Simulation summary

Pb4SnSe5 (No. 166), bismuth-for-selenium substitution (Bi_Se) (site 2 of 3), dopant: Bi, 6.67%
functional: WC
calculated gap between filled and empty levels: 0.000 eV

zinc-blende GaSb (F-43m), neutral Sb-on-Ga antisite, 32-atom cell
functional: DFT-PBEsol
calculated gap between filled and empty levels: 0.000 eV

rhombohedral diantimony tritelluride, arsenic-for-tellurium substitution (As_Te) (6-fold site), substituted fraction x = 1/21
functional: rev-vdW-DF2
calculated gap between filled and empty levels: 0.000 eV

germanium (No. 164), indium substitutional (In_Ge), substituted fraction x = 1/36
functional: DFT-PBE
calculated gap between filled and empty levels: 0.000 eV

ordered CoSi0.25Ge0.75 (No. 146), iron-for-cobalt substitution (Fe_Co) (next to 6 Co, 6 Ge and 1 Si), -1% biaxial strain in the (0001) plane (cubic {111}), 6.25% Fe substitution
functional: vdW-DF-C09
remark: doubtful: the moment doesn't fit the electron count, so bands are partly filled on this k-mesh
calculated gap between filled and empty levels: 0.000 eV

Co3IrSi4 (R3)
functional: DFT-PBEsol
calculated gap between filled and empty levels: 0.000 eV

cristobalite-type boron arsenate (No. 82), neutral vacant boron site (Va_B), supercell size: 30 atoms
functional: HSE06@PBE
calculated gap between filled and empty levels: 3.152 eV
net spin moment of the cell: 1 μB
largest spin moment on one atom: 0.284 μB

ordered Hf0.8Zr0.2S2, arsenic-for-sulfur substitution (As_S) (site 3 of 3) in a sheet, dopant: As, 5%
functional: hybrid DFT (HSE06)
calculated gap between filled and empty levels: 0.000 eV